According to r2SCAN+U, MnScO3 [P63cm] has a crystal density of 4.47 g/cm3 and a signed distance to the hull of all other phases (positive above) of -17 meV/atom. Measurements on it find a density of 4350 kg/m³, or 4.35 g/cm³. According to DFT-PBE, NaSrYI6 [P-31c] has a crystal density of 3.94 g/cm3, a signed distance to the hull of all other phases (positive above) of 20 meV/atom and a cohesive energy E_c of 3.12 eV atom⁻¹. At the r2SCAN+rVV10 level, RbFeSBr2 [Immm] shows a crystal density of 3.59 g/cm3, a signed distance to the hull of all other phases (positive above) of 49 meV/atom and a cohesive energy E_c of 3.50 eV atom⁻¹. According to DFT-r2SCAN, InGaTe2 [R3m] has a crystal density of 5.29 g/cm3 and a cohesive energy E_c of 2.88 eV atom⁻¹. At the DFT-r2SCAN level, MoPtAl6 [P4/nmm] shows a crystal density of 4.86 g/cm3, a signed distance to the hull of all other phases (positive above) of 185 meV/atom, a cohesive energy E_c of 4.47 eV atom⁻¹ and a Fermi-level density of states of 0.10 per eV per atom. According to DFT-r2SCAN, La2Y4Se9S2 [Pm] (without spin polarization) has a crystal density of 5.62 g/cm3 and a cohesive energy E_c of 5.09 eV atom⁻¹. At the DFT-r2SCAN level, Ba3MgS4 [I-43m] shows a crystal density of 4.30 g/cm3 and a cohesive energy E_c of 4.53 eV atom⁻¹. At the r2SCAN+rVV10 level, CsAuCd2P2 [C2/m] shows a crystal density of 6.28 g/cm3 and a cohesive energy E_c of 2.71 eV atom⁻¹. At the r2SCAN+U level, Cs3CoO3(O2) [P-1] shows a crystal density of 4.44 g/cm3. At the DFT-PBE level, GdMoN2S [Cmcm] shows a crystal density of 7.05 g/cm3, a signed distance to the hull of all other phases (positive above) of -6 meV/atom, a cohesive energy E_c of 5.83 eV atom⁻¹ and a Fermi-level density of states of 0.21 per eV per atom. At the r2SCAN+rVV10 level, Cs2AlBr5 [I4/mcm] shows a crystal density of 3.30 g/cm3, a signed distance to the hull of all other phases (positive above) of 95 meV/atom and a cohesive energy E_c of 3.23 eV atom⁻¹. At the DFT-PBE level, Cs4Na2O [I4/mmm] shows a crystal density of 2.35 g/cm3, a signed distance to the hull of all other phases (positive above) of 128 meV/atom and a cohesive energy E_c of 1.55 eV atom⁻¹.